Computed values

PBEsol run on Ni (space group Fm-3m), solute Cd on the (111) surface, unreconstructed, with the A step (close-packed, with a square microfacet), on the vicinal (557) surface with terraces 12.0 Å wide, one Cd per 7.3 Å of step, with Cd in place of a top-layer Ni atom at the step's foot finished: magnetic moment of Cd = 0.0 μB